Computed values

LDA gives orthorhombic Ba6 Li2 Zn1 (100) (Fmmm, #69) an E_surf of 0.42 J m-2.
Boltzmann equation in PET-MAD, on a structure that the potential relaxed and DFT didn't gives triclinic Cu3V2O8 (copper(II) orthovanadate) (P-1, #2) (temperature: 300) a ratio of coherences' conductivity κC to total lattice thermal conductivity at 300 K (Boltzmann equation, machine-learned force field) of 27.51 %, a four-phonon scattering rate normalized to the total rate for heat-carrying phonons at 300 K (BTE with MLP force constants) of 14.2 %, a mean free path above which phonons carry half of the heat at 300 K (Boltzmann transport, machine-learned potential) of 7.3 nm, a κph(300 K) along a from Boltzmann transport with a machine-learned force field of 2.06 W/mK, a lattice contribution to the thermal conductivity along b at 300 K (Boltzmann transport, ML interatomic potential) of 1.48 W/mK and a c-axis κ_lat at 300 K from Boltzmann transport with a machine-learned force field of 1.94 W/mK.
r²SCAN predicts that tetragonal Nb1 Pd7 (I4/mmm, #139) has an average volume per atom of 15.1 Å3/atom.
HSE06 predicts that monoclinic Lu1 O9 Ta3 (P2_1/m, #11) has a computed Eg (direct) of 5.11 eV.
HSE06 gives orthorhombic O4 Sn1 V1 (Cmmm, #65) (temperature: 300) (remark: without scattering by spins) a HSE06 BTE lattice thermal conductivity κL in the best-conducting direction at 300 K of 23.89 W/mK, a HSE06-BTE average κ_lat at 300 K with no isotope scattering of 18.92 W/mK, a κ_lat (a axis, 300 K, HSE06 BTE) of 18.72 W/mK, a κ_lat along the b axis at 300 K from the phonon Boltzmann equation in HSE06 of 13.33 W/mK and a BTE-predicted c-direction phonon thermal conductivity κph at 300 K in HSE06 of 23.89 W/mK.
r2SCAN+rVV10 predicts that monoclinic La2 N2 S1 (C2/c, #15) has a shear elastic modulus of 57 GPa and an E-modulus of 143 GPa.
r²SCAN predicts that tetragonal P1 Pd5 Zn1 (P4/mmm, #123) has a phonon-limited resistivity at 300 K along the most conductive direction (r2SCAN, with any spin-orbit correction) of 10.74 uOhm cm.
r2SCAN+rVV10 gives anti-Ruddlesden-Popper Sr4P2O (I4/mmm) an energy separation to the next conduction band at the CBM of 0.80 eV, a minimum splitting between the top two valence bands near the VBM of 0.00 eV, a hole effective mass in the lightest direction of 0.79 m_e, a largest principal effective mass of holes of 1.51 m_e, a magnitude of the exchange splitting of the valence band edge of 0.00 eV and an energy separation between the highest and second-highest valence bands at the VBM k-point of 0.06 eV.
r2SCAN+rVV10 predicts that orthorhombic Ca2 La1 Zn1 (010) (Cmcm, #63) has an E_surf of 0.68 J m-2.
r²SCAN predicts that rhombohedral Bi2Se3 (bismuth triselenide) (R-3m, #166) (carriers: electrons, per-atom: 0.02) has a Tc at 0.02 e/atom electron doping (r2SCAN) of 0.0 K, a superconducting critical temperature Tc at an electron doping of 0.02 per atom (anisotropic theory, r2SCAN) of 0.0 K, an e-ph coupling parameter for 0.02 excess electrons per atom using the r²SCAN functional of 0.19 and a logarithmic average phonon frequency ω_log at a doping of 0.02 electrons per atom in r2SCAN of 8.2 meV.
r²SCAN gives Rb4Au7Sn2 (R-3m) a computed band-gap energy of 0.00 eV.
PBEsol gives orthorhombic Ba2 Bi3 (Immm, #71) a resistivity of a square wire of width 8 nm at 300 K of 45.6 uOhm cm.
r2SCAN+rVV10 predicts that the (11-21) surface of Rb2Tl4O7 (P-31m) has an E_surf of 0.81 J m-2.
r²SCAN predicts that Cu2InSn2 (P4/nmm) has an average volume per atom of 20.9 Å3/atom.
TASK predicts that tetragonal As1 Be1 Li1 (P4/nmm, #129) has a computed offset of the lowest direct gap above the band gap from the TASK meta-GGA of 0.36 eV.
r²SCAN gives tetragonal Cr1 Te2 Ti4 (I4/mcm, #140) a magnetic moment per atom of 0.00 μB per atom.
r²SCAN predicts that cubic Mg1 Ni6 Y12 (Im-3, #204) has a bulk modulus of 50 GPa.
r²SCAN gives tetragonal F1 Nb4 O5 Rb1 (P4/mmm, #123) an E_form of -2.54 eV/atom.
time-dependent r2SCAN gives monoclinic Br6 Ir1 Mn1 (C2, #5) a main peak position of the TDDFT energy-loss function of 21.3 eV.
r²SCAN gives orthorhombic Er4 Ge4 Na1 (Pnma, #62) a shear elastic modulus of 47 GPa and an E-modulus of 117 GPa.
r2SCAN, of the electrons alone, at long wavelengths gives scheelite-type CaZnF4 a birefringence δ of 0.008 and a refractive index of 1.511. Experiment gives CaZnF4 (I41/a) a refractive index of 1.455 (at 589 nm, along c).
r²SCAN gives tetragonal B1 V2 (332) (I4/m, #87) an E_surf of 3.60 J m-2.
phonons alone in r2SCAN, at 300 K gives orthorhombic Ga1 Ho1 Pt1 (Pnma, #62) a mean free path of conduction electrons at 300 K with the r2SCAN meta-GGA of 5.2 nm.
r²SCAN gives KPd4F12 (R-3) an average volume per atom of 14.5 Å3/atom.